Calculated properties

With r2SCAN, we obtain for the barium zirconium titanium oxide Ba2ZrTiO6 (P4/mmm) (at 16 GPa) a m_h* (harmonic average over directions) of 1.216 m₀.
With r2SCAN, we obtain for the zirconium hafnium silicide ZrHf3Si4 (Pc) a N(E) within ~0.4 eV of E_F of 0.255 states/eV per atom and an E_rel (reference: Cmc21 ordering, 40% unlike pairs) of -0.105 meV per atom.
With r2SCAN, we obtain for a sheet of InGaSe2 (+2.25% biaxial strain in its plane) a frequency of the lowest Γ-point optical mode (negative values denote imaginary frequencies) of 45.63 cm-1.
Calculations on hexagonal Pd2Ge ((10-10) in-plane biaxial strain of +4.5%) with r²SCAN+rVV10 yield a N(E) within ~0.2 eV of E_F of 0.234 states/eV per atom.